DFT-r2SCAN predicts that RbNaCd2P2 in P4mm (on the lattice of RbNaMg2P2) has a mean nearest-neighbour (NN) spacing of 2.882 Å and a mean Cd-site bond distance (CN = 4) of 2.709 Å.
DFT-r2SCAN gives scandium gallium aluminum nitride (Sc3GaAlN5) in R3m, rhombohedral (+3% [0001] uniaxial strain, lateral dimensions fixed) a mean nearest-neighbour (NN) spacing of 2.025 Å, a shortest bond length from N to its first coordination sphere of 1.921 Å and a maximum first-shell bond length around nitrogen of 2.169 Å.
DFT-r2SCAN gives TaCuGeSi in P4/nmm, tetragonal (using the HfCuGeSi cell parameters) a mean nearest-neighbour (NN) spacing of 2.571 Å and a mean Ta-site bond distance (CN = 12) of 2.869 Å.
DFT-r2SCAN predicts that Al2Pt in I4/mcm (on the lattice of Al2Cu) has a mean nearest-neighbour (NN) spacing of 2.513 Å and a mean Pt-site bond distance (CN = 10) of 2.534 Å.
DFT-r2SCAN gives TiAuGa in F-43m (on the lattice of HfAuGa) a mean nearest-neighbour (NN) spacing of 2.690 Å and a mean Ti-site bond distance (CN = 4) of 2.690 Å.
DFT-r2SCAN predicts that intermetallic Rh2Ni2Mg3In in Fmmm, orthorhombic ((100) plane strained biaxially by +3%, remaining dimensions unchanged) has a mean nearest-neighbour (NN) spacing of 2.707 Å, a shortest bond length from Rh to its first coordination sphere of 2.707 Å and a maximum first-shell bond length around rhodium of 2.734 Å.
DFT-HSE06 predicts that scandium indium gallium nitride (Sc2InGaN4) in Pm, monoclinic (using the Sc2InAlN4 cell parameters) has a mean nearest-neighbour (NN) spacing of 2.016 Å and a mean Ga-site bond distance (CN = 4) of 1.976 Å.
DFT-r2SCAN gives LaN in I-43m (on the lattice of LaO) a mean nearest-neighbour (NN) spacing of 2.366 Å and a mean N-site bond distance (CN = 4) of 2.372 Å.
DFT-r2SCAN predicts that Mg3Hg3Se5Te in P3m1 (on the lattice of Cd3Hg3Se5Te) has a mean nearest-neighbour (NN) spacing of 2.670 Å and a mean Mg-site bond distance (CN = 4) of 2.665 Å.
DFT-r2SCAN gives barium lanthanum gold arsenide (BaLaAu2As2) in P-3m1, trigonal (using the BaLaNi2As2 cell parameters) a mean nearest-neighbour (NN) spacing of 2.667 Å and a mean Au-site bond distance (CN = 3) of 2.423 Å.
DFT-r2SCAN predicts that MgZnSSe in R3m, rhombohedral ((10-10) plane strained biaxially by +3%, remaining dimensions unchanged) has a mean nearest-neighbour (NN) spacing of 2.459 Å, a shortest bond length from Se to its first coordination sphere of 2.488 Å and a maximum first-shell bond length around selenium of 2.655 Å.
DFT-r2SCAN predicts that intermetallic HfCu6Ga in P4/mmm, tetragonal (using the HfRh6Ga cell parameters) has a mean nearest-neighbour (NN) spacing of 2.686 Å and a mean Cu-site bond distance (CN = 12) of 2.733 Å.